First-principles data

| crystal | symmetry | method | enthalpy of formation [eV per atom] | expt. |
|---|---|---|---|---|
| AuI2Cl | P-421m | r2SCAN+rVV10 | -0.17 | - |
| SnCdF4 | Aem2 | r2SCAN+rVV10 | -2.42 | - |
| monoclinic CaGe2O5 | - | DFT-r2SCAN | -2.28 | - |
| Li2NaPS4 | Pna21 | DFT-r2SCAN | -1.06 | - |
| Sm3BO3S3 | P-1 | DFT-r2SCAN | -2.87 | - |
| PbHSeBr | C2/m | optB86b-vdW | -0.44 | - |
| TiHfSi2 | Amm2 | DFT (LDA) | -0.85 | - |
| LiH3As2O7 | C2/m | DFT-r2SCAN | -1.37 | - |
| SrPt3In2 | P6mm | DFT-r2SCAN | -0.78 | - |
| Pt4Y5 | P41212 | DFT-r2SCAN | -1.22 | - |
| CsHgCl3 | P3221 | r2SCAN+rVV10 | -1.50 | - |
| Cu2SnTe3 | Imm2 | r2SCAN+rVV10 | -0.15 | Cu2SnTe3 (phase not stated): formation enthalpy = -118.7 kJ/mol, or -0.205 eV/atom (298 K, EMF) |